formula	case	theory	remark	result
SiI on the Co/Si-terminated (100) surface of CoSi	-	rev-vdW-DF2	some starts fell apart, so it may be short-lived	shortest bond from adsorbate Si to surface Co 2.35 Å; shortest bond from adsorbate Si to surface Si 2.52 Å; shortest bond from adsorbate I to surface Co 2.57 Å; Si-I bond length within the adsorbate 2.90 Å
SiCl₂ on clean CoSi₂(111) with a Si-Co-Si trilayer termination	coverage 0.91 per nm², intact	rev-vdW-DF2	-	shortest bond from adsorbate Si to surface Co 2.20 Å